Simulation summary

Task: estimate the PBE0-D3(BJ)//ωB97X-D3(BJ) result for the electron-induced ion-pair dissociation of gaseous GaCl₂(NH₃) into NH₃⁺ and GaCl₂⁻ (remark: not checked against measurements).
Answer: thermochemical threshold energy at 0 K 7.97 eV

Q: What does PBE0-D3(BJ)//ωB97X-D3(BJ) give for the gas-phase dissociative electron attachment e⁻ + GeMe(OMe) → GeMe⁻ + OCH3 (remark: not checked against measurements)?
A: The thermochemical threshold energy at 0 K is 2.83 eV.

Q: What does r2SCAN-D4//ωB97X-D3(BJ) give for the gas-phase dissociative ionization e⁻ + GaMe(NMe3) → Ga(NMe3)⁺ + CH3 + 2 e⁻ (remark: not checked against measurements)?
A: The thermochemical threshold energy at 0 K is 7.27 eV.

Task: estimate the r2SCAN-D4//ωB97X-D3(BJ) result for the IrBr₃ + Cl⁺ + 2e⁻ channel in the electron ionization of gas-phase IrClBr₃ (remark: not checked against measurements; a ground state's spin is unsure).
Answer: thermochemical threshold energy at 0 K 15.49 eV

Q: What does B2GP-PLYP-D3(BJ)//ωB97X-D3(BJ) give for the gas-phase dissociative electron attachment e⁻ + Mo(CO)2(PF3) → Mo(CO)2 + PF3⁻ (remark: not checked against measurements; a ground state's spin is unsure)?
A: The thermochemical threshold energy at 0 K is 3.03 eV.

Task: estimate the ωB97M-V//ωB97X-D3(BJ) result for the gas-phase dissociative electron attachment e⁻ + Mg(NMe2)2 → Mg(NMe2) + NMe2⁻ (remark: not checked against measurements).
Answer: thermochemical threshold energy at 0 K 2.44 eV

Task: estimate the r2SCAN-D4//ωB97X-D3(BJ) result for the gas-phase ion-pair dissociation e⁻ + NbOF → NbO⁺ + F⁻ + e⁻ (remark: not checked against measurements).
Answer: thermochemical threshold energy at 0 K 10.03 eV

Task: estimate the r2SCAN-D4//ωB97X-D3(BJ) result for the gas-phase dissociative ionization e⁻ + ZrF4(thf) → ZrF4⁺ + THF + 2 e⁻ (thf: tetrahydrofuran) (remark: not checked against measurements).
Answer: thermochemical threshold energy at 0 K 14.43 eV

Task: estimate the ωB97M-V//ωB97X-D3(BJ) result for the gas-phase ion-pair formation e⁻ + SnCl4(SMe2) → SnCl3(SMe2)⁺ + Cl⁻ + e⁻ (remark: not checked against measurements).
Answer: thermochemical threshold energy at 0 K 6.53 eV

Q: What does r2SCAN-D4//ωB97X-D3(BJ) give for the gas-phase ion-pair formation e⁻ + V(SH)2 → V(SH)⁺ + SH⁻ + e⁻ (remark: not checked against measurements)?
A: The thermochemical threshold energy at 0 K is 8.24 eV.

Q: What does PBE0-D3(BJ)//ωB97X-D3(BJ) give for the gas-phase dissociative electron attachment e⁻ + MeSH → CH3 + SH⁻ (parent molecule: methanethiol) (remark: not checked against measurements)?
A: The thermochemical threshold energy at 0 K is 0.92 eV.

Task: estimate the B2GP-PLYP-D3(BJ)//ωB97X-D3(BJ) result for dissociative ionization of gas-phase GaCl₂Br by electron impact to give GaCl₂⁺ + Br + 2e⁻ (remark: not checked against measurements).
Answer: thermochemical threshold energy at 0 K 11.66 eV

Q: What does r2SCAN-D4//ωB97X-D3(BJ) give for the gas-phase dissociative electron attachment e⁻ + SiH(OEt)3 → Si(OEt)3⁻ + H (remark: not checked against measurements)?
A: The thermochemical threshold energy at 0 K is 2.63 eV.

Q: What does PBE0-D3(BJ)//ωB97X-D3(BJ) give for the gas-phase dipolar dissociation e⁻ + Al(OH) → Al⁺ + OH⁻ + e⁻ (remark: not checked against measurements)?
A: The thermochemical threshold energy at 0 K is 9.91 eV.

Task: estimate the PBE0-D3(BJ)//ωB97X-D3(BJ) result for the gas-phase dissociative electron attachment e⁻ + SnCl(OMe) → Sn(OMe) + Cl⁻ (remark: not checked against measurements).
Answer: thermochemical threshold energy at 0 K 0.64 eV

Q: What does ωB97M-V//ωB97X-D3(BJ) give for the gas-phase dissociative electron attachment e⁻ + Ir(SiH3)(CO)3 → Ir(CO)3⁻ + SiH3 (remark: not checked against measurements)?
A: The thermochemical threshold energy at 0 K is 0.80 eV.

Q: What does CCSD(T)//ωB97X-D3(BJ) give for dissociative ionization of gas-phase BH(NH₃) by electron impact to give B(NH₃)⁺ + H + 2e⁻ (remark: not checked against measurements; a ground state's spin is unsure; spin-contaminated)?
A: The thermochemical threshold energy at 0 K is 9.34 eV.

Task: estimate the B2GP-PLYP-D3(BJ)//ωB97X-D3(BJ) result for the gas-phase dissociative electron attachment e⁻ + MoO2EtCl → MoO2Et⁻ (rearranged) + Cl (remark: not checked against measurements).
Answer: thermochemical threshold energy at 0 K 1.76 eV

Task: estimate the ωB97M-V//ωB97X-D3(BJ) result for the gas-phase dissociative ionization e⁻ + SnHMe2 → SnHMe⁺ (rearranged) + CH3 + 2 e⁻ (remark: not checked against measurements).
Answer: thermochemical threshold energy at 0 K 8.85 eV

Q: What does PBE0-D3(BJ)//ωB97X-D3(BJ) give for the gas-phase dissociative ionization e⁻ + AlMe2(NEtMe) → AlMe(NEtMe) + CH3⁺ + 2 e⁻ (remark: not checked against measurements)?
A: The thermochemical threshold energy at 0 K is 13.41 eV.

Q: What does r2SCAN-D4//ωB97X-D3(BJ) give for electron-attachment-induced dissociation of gaseous VI into I⁻ and a neutral vanadium atom (remark: not checked against measurements; a ground state's spin is unsure)?
A: The thermochemical threshold energy at 0 K is 0.60 eV.

Q: What does CCSD(T)//ωB97X-D3(BJ) give for the gas-phase dissociative ionization e⁻ + AlH2(vinyl) → AlH2 + C2H3⁺ + 2 e⁻ (remark: not checked against measurements)?
A: The thermochemical threshold energy at 0 K is 12.52 eV.

Q: What does B2GP-PLYP-D3(BJ)//ωB97X-D3(BJ) give for dissociative ionization of gas-phase ZrCl₂Br by electron impact to give ZrClBr⁺ + Cl + 2e⁻ (remark: not checked against measurements)?
A: The thermochemical threshold energy at 0 K is 12.45 eV.

Q: What does ωB97M-V//ωB97X-D3(BJ) give for the gas-phase dissociative electron attachment e⁻ + CuCp(CO) → CuCp⁻ + CO (remark: not checked against measurements; a structure keeps a stray imaginary mode)?
A: The thermochemical threshold energy at 0 K is 1.04 eV.